{"formula": "PdPtCuGa", "sg": "P4/nmm, tetragonal", "xc": "PBEsol", "cell volume per atom [Å^3/atom]": 13.7}
{"formula": "PbHgF4", "sg": "R-3m, rhombohedral", "xc": "HSE06", "calculated band gap [eV]": 3.35}
{"formula": "Ca2GaN", "sg": "Cmcm", "xc": "r2SCAN+rVV10", "volumetric mass density [g cm⁻³]": 3.39, "energy relative to competing phases [meV per atom]": 57, "cohesive energy (E_coh) [eV atom⁻¹]": 3.86, "electronic DOS g(EF) [per eV per atom]": 0.31}
{"formula": "KNa4Cl5", "sg": "I4/m, tetragonal", "xc": "r2SCAN", "magnetic moment per atom [μ_B/atom]": 0.00}